According to DLPNO-CCSD(T)/CBS//B3LYP-D4 plus ωB97M-V/SMD solvation with no outer waters, the reaction of [ReO2F2(OH)(H2O)] with HF in water to give [ReO2F3(H2O)] and H2O (remark: not checked against measurements, and ωB97M-V/SMD's mean absolute error on binding constants is 8.1 log units) has a common logarithm of the reaction equilibrium constant at 25 °C of 0.1.
At the r2SCAN-D4/SMD//B3LYP-D4 with 12 explicit outer waters level, the reaction [TaO(OH)4(H2O)]⁻ + H3PO4 ⇌ [Ta(HPO4)(OH)4(H2O)]⁻ + H2O in aqueous solution (ligand, in any protonation state: phosphate) (remark: not checked against measurements, and ωB97M-V/SMD's mean absolute error on binding constants is 1.8 log units) shows a common logarithm of the reaction equilibrium constant at 25 °C of 4.7.
At the r2SCAN-D4/SMD//B3LYP-D4 with 12 explicit outer waters level, [SiO2(OH)2]²⁻(aq) + C3H6O3(aq) ⇌ [SiO(C3H4O3)(OH)2]²⁻(aq) + H2O (ligand, in any protonation state: L-lactate) (remark: not checked against measurements, and ωB97M-V/SMD's mean absolute error on binding constants is 1.8 log units) shows a common logarithm of the reaction equilibrium constant at 25 °C of 4.2.
According to r2SCAN-D4/SMD//B3LYP-D4 with no outer waters, [SiO2(OH)2]²⁻(aq) + HF(aq) ⇌ [SiO2F(OH)]²⁻(aq) + H2O (remark: not checked against measurements, and ωB97M-V/SMD's mean absolute error on binding constants is 8.1 log units) has a common logarithm of the reaction equilibrium constant at 25 °C of 10.7.
At the ωB97M-V/C-PCM//B3LYP-D4 with no outer waters level, the aqueous equilibrium [GeF3(OH)2]⁻ + HF ⇌ [GeF4(OH)(H2O)]⁻ (remark: not checked against measurements, and ωB97M-V/SMD's mean absolute error on binding constants is 8.1 log units) shows a common logarithm of the reaction equilibrium constant at 25 °C of 2.9.
At the r2SCAN-D4/SMD//B3LYP-D4 with no outer waters level, the aqueous equilibrium [WO2(O2)(OH)]⁻ + H2O2 ⇌ [WO(O2)2(OH)(H2O)]⁻ (ligand, in any protonation state: peroxide) (remark: not checked against measurements, and ωB97M-V/SMD's mean absolute error on binding constants is 8.1 log units) shows a common logarithm of the reaction equilibrium constant at 25 °C of 6.8.
According to ωB97M-V/C-PCM//B3LYP-D4 with no outer waters, the reaction of [WOF3(H2O)2] with HF in water to give [WF4(OH)(H2O)] and H2O (remark: not checked against measurements, and ωB97M-V/SMD's mean absolute error on binding constants is 8.1 log units) has a common logarithm of the reaction equilibrium constant at 25 °C of -2.4.
According to DLPNO-CCSD(T)/CBS//B3LYP-D4 plus ωB97M-V/SMD solvation with no outer waters, the reaction [GeF4(OH)(H2O)]⁻ + HF ⇌ [GeF5(H2O)]⁻ + H2O in aqueous solution (remark: not checked against measurements, and ωB97M-V/SMD's mean absolute error on binding constants is 8.1 log units) has a common logarithm of the reaction equilibrium constant at 25 °C of 6.4.
At the PBE0-D3(BJ)/SMD//B3LYP-D4 with 12 explicit outer waters level, the aqueous equilibrium [B(OH)4]⁻ + C3H4O4 ⇌ [B(C3H2O4)(OH)2]⁻ + 2 H2O (ligand, in any protonation state: malonate) (remark: not checked against measurements, and ωB97M-V/SMD's mean absolute error on binding constants is 1.8 log units) shows a common logarithm of the reaction equilibrium constant at 25 °C of 7.2.
According to r2SCAN-D4/SMD//B3LYP-D4 with 12 explicit outer waters, the reaction of [Zr(OH)4(H2O)2] with HF in water to give [ZrF(OH)3(H2O)2] and H2O (remark: not checked against measurements, and ωB97M-V/SMD's mean absolute error on binding constants is 1.8 log units) has a common logarithm of the reaction equilibrium constant at 25 °C of 5.0.
According to ωB97M-V/SMD//B3LYP-D4 with 12 explicit outer waters plus a DLPNO-CCSD(T) correction found without them, the reaction of [TaO(OH)3(H2O)2] with C2H4O2 in water to give [Ta(C2H3O2)(OH)4(H2O)] and H2O (ligand, in any protonation state: acetate) (remark: not checked against measurements, and ωB97M-V/SMD's mean absolute error on binding constants is 1.8 log units) has a common logarithm of the reaction equilibrium constant at 25 °C of -2.8.
At the PBE0-D3(BJ)/SMD//B3LYP-D4 with 12 explicit outer waters level, the aqueous equilibrium [Hf(OH)6]²⁻ + HF ⇌ [HfF(OH)5]²⁻ + H2O (remark: not checked against measurements, and ωB97M-V/SMD's mean absolute error on binding constants is 1.8 log units; a structure keeps a stray imaginary mode) shows a common logarithm of the reaction equilibrium constant at 25 °C of 8.9.
At the r2SCAN-D4/SMD//B3LYP-D4 with no outer waters level, [Sn(OH)6]²⁻(aq) + H3PO4(aq) ⇌ [Sn(HPO4)(OH)4(H2O)]²⁻(aq) + H2O (ligand, in any protonation state: phosphate) (remark: not checked against measurements, and ωB97M-V/SMD's mean absolute error on binding constants is 8.1 log units) shows a common logarithm of the reaction equilibrium constant at 25 °C of 18.4.
At the PBE0-D3(BJ)/SMD//B3LYP-D4 with 12 explicit outer waters level, the aqueous equilibrium [WO2(OH)2(H2O)2] + H2O2 ⇌ [WO(O2)(OH)2(H2O)2] + H2O (ligand, in any protonation state: peroxide) (remark: not checked against measurements, and ωB97M-V/SMD's mean absolute error on binding constants is 1.8 log units) shows a common logarithm of the reaction equilibrium constant at 25 °C of 2.8.
According to r2SCAN-D4/SMD//B3LYP-D4 with no outer waters, the aqueous equilibrium [TaF3(OH)2(H2O)] + HF ⇌ [TaF4(OH)(H2O)] + H2O (remark: not checked against measurements, and ωB97M-V/SMD's mean absolute error on binding constants is 8.1 log units) has a common logarithm of the reaction equilibrium constant at 25 °C of 8.9.
At the r2SCAN-D4/SMD//B3LYP-D4 with 12 explicit outer waters level, the reaction of [Si(H3SiO4)(OH)3] with H4SiO4 in water to give [Si(H3SiO4)2(OH)2] and H2O (ligand, in any protonation state: silicate) (remark: not checked against measurements, and ωB97M-V/SMD's mean absolute error on binding constants is 1.8 log units; a structure keeps a stray imaginary mode) shows a common logarithm of the reaction equilibrium constant at 25 °C of 0.3.
At the ωB97M-V/SMD//B3LYP-D4 with 12 explicit outer waters level, the reaction [AsO2(OH)2]⁻ + C4H6O6 ⇌ [As(C4H3O6)(OH)3]⁻ + H2O in aqueous solution (ligand, in any protonation state: L-tartrate) (remark: not checked against measurements, and ωB97M-V/SMD's mean absolute error on binding constants is 1.8 log units) shows a common logarithm of the reaction equilibrium constant at 25 °C of -0.6 and a Δ_rG⦵(25 °C) of 3.6 kJ mol⁻¹.
At the ωB97M-V/SMD//B3LYP-D4 with 12 explicit outer waters plus a DLPNO-CCSD(T) correction found without them level, ligand substitution in aqueous medium ([Zr(OH)4(H2O)2] + H⁺ + CH3O3S⁻ ⇄ [Zr(CH3O3S)(OH)3(H2O)2] + H2O) (ligand, in any protonation state: methanesulfonate) (remark: not checked against measurements, and ωB97M-V/SMD's mean absolute error on binding constants is 1.8 log units) shows a common logarithm of the reaction equilibrium constant at 25 °C of 5.4.
At the ωB97M-V/SMD//B3LYP-D4 with 12 explicit outer waters plus a DLPNO-CCSD(T) correction found without them level, the addition of neutral C2H5NO2 to [Sb(OH)3] yielding [Sb(C2H4NO2)(OH)2(H2O)] in aqueous medium (ligand, in any protonation state: glycinate) (remark: not checked against measurements, and ωB97M-V/SMD's mean absolute error on binding constants is 1.8 log units; a species may have a lower form) shows a common logarithm of the reaction equilibrium constant at 25 °C of -4.8.
At the r2SCAN-D4/SMD//B3LYP-D4 with 12 explicit outer waters level, the reaction [WOF4(OH)]⁻ + HF ⇌ [WOF5]⁻ + H2O in aqueous solution (remark: not checked against measurements, and ωB97M-V/SMD's mean absolute error on binding constants is 1.8 log units) shows a common logarithm of the reaction equilibrium constant at 25 °C of -0.5.
According to ωB97M-V/SMD//B3LYP-D4 with 12 explicit outer waters, the conversion of aqueous [Pt(OH)6]²⁻ to [PtCl(OH)5]²⁻ and H2O by H⁺ and Cl⁻ ions (remark: not checked against measurements, and ωB97M-V/SMD's mean absolute error on binding constants is 1.8 log units) has a common logarithm of the reaction equilibrium constant at 25 °C of 6.3 and a Δ_rG⦵(25 °C) of -36.0 kJ mol⁻¹.
At the r2SCAN-D4/SMD//B3LYP-D4 with no outer waters and a literature proton hydration energy level, the aqueous equilibrium [Zr(OH)4(H2O)2] + H2NSO3⁻ + H⁺ ⇌ [Zr(H2NSO3)(OH)3(H2O)3] (ligand, in any protonation state: sulfamate) (remark: not checked against measurements, and ωB97M-V/SMD's mean absolute error on binding constants is 8.1 log units) shows a common logarithm of the reaction equilibrium constant at 25 °C of 3.0.
At the PBE0-D3(BJ)/SMD//B3LYP-D4 with 12 explicit outer waters level, the reaction of [MoO2(OH)2(H2O)] with C6H6O2 in water to give [MoO2(C6H5O2)(OH)(H2O)] and H2O (ligand, in any protonation state: catecholate) (remark: not checked against measurements, and ωB97M-V/SMD's mean absolute error on binding constants is 1.8 log units) shows a common logarithm of the reaction equilibrium constant at 25 °C of 7.0.
According to r2SCAN-D4/SMD//B3LYP-D4 with 12 explicit outer waters, ligand substitution in aqueous medium ([Hf(OH)4(H2O)2] + H⁺ + CH3O3S⁻ ⇄ [Hf(CH3O3S)(OH)3(H2O)2] + H2O) (ligand, in any protonation state: methanesulfonate) (remark: not checked against measurements, and ωB97M-V/SMD's mean absolute error on binding constants is 1.8 log units) has a common logarithm of the reaction equilibrium constant at 25 °C of 3.4.